Calculated properties

According to transition-state theory on ωB97M-V//r2SCAN+rVV10, the reaction [C2H5O]* + Hf(NEtMe)4 → NEtMe* + [C2H5O]Hf(NEtMe)3 (Hf(NEtMe)4 = tetrakis(ethylmethylamido)hafnium) at a full inhibitor layer of ethanol (bound by EtOH + OH* → C2H5O* + H2O; 5.9 per nm²) on amorphous HfO2 with 6.7 OH per nm² (1.19 nm² cell, gas at 10 Pa) (remark: not checked against measurements; from a constrained structure, not a true saddle; one patch of a glass that a learned potential made; with estimated vibrations) has a log10 of the reverse rate constant in s⁻¹ (250 °C) of -6.3 and a log10 of the reaction probability per collision (250 °C) of -27.2.
According to transition-state theory on rev-vdW-DF2//r2SCAN+rVV10, the reaction MoO2Cl2 → MoO2Cl* + Cl* at a full inhibitor layer of acetic acid (bound by AcOH → C2H3O2* + ½ H2; 7.2 per nm²), less one molecule per cell, on Pt (111), bare (1.67 nm² cell, gas at 10 Pa) (remark: not checked against measurements; an inhibitor lifts off the surface, over an unknown barrier; from a constrained structure, not a true saddle; includes a rearrangement of the surface; the inhibitors move aside, over an unknown barrier; the product can fall back, so it assumes a further step that takes 1 s; the top may be a constrained point on the way into the layer; with estimated vibrations) has a log10 of the net rate per site in s⁻¹, ignoring competing reactions (250 °C) of -8.3, a log10 of the net rate per site in s⁻¹, ignoring competing reactions (400 °C) of -9.3 and a log10 of the net rate per site in s⁻¹, ignoring competing reactions (550 °C) of -10.0.
According to r2SCAN+rVV10, the reaction [C4H9S]* + AlMe3 → Me* + [C4H9S]AlMe2 (AlMe3 = trimethylaluminium) at a full inhibitor layer of butanethiol (bound by BuSH → C4H9S* + ½ H2; 6.1 per nm²) on W (110), bare (1.48 nm² cell) (remark: not checked against measurements) has a reaction energy (from the separated reactants to the adsorbed products) of 1.84 eV.
At the transition-state theory on rev-vdW-DF2//r2SCAN+rVV10 level, the reaction MoO2Cl2 → MoO2Cl* + Cl* at a full inhibitor layer of aniline (bound by aniline → C6H6N* + ½ H2; 3.7 per nm²), less one molecule per cell, on bare Cu(110) (1.08 nm² cell, gas at 10 Pa) (remark: not checked against measurements; an upper limit; with estimated vibrations) shows a log10 of the net rate per site in s⁻¹, ignoring competing reactions (250 °C) of 4.2, a log10 of the net rate per site in s⁻¹, ignoring competing reactions (400 °C) of 3.5 and a log10 of the net rate per site in s⁻¹, ignoring competing reactions (550 °C) of 0.6.